DFT results

Compound	Symmetry	Method	net spin moment [μ_B/atom]	observed
Co2TiSi	Fm-3m	r2SCANh	0.5	saturation moment per atom = 0.49 μB (L2_1)
B19 TiPt	Pmma	optB88-vdW	0.0	-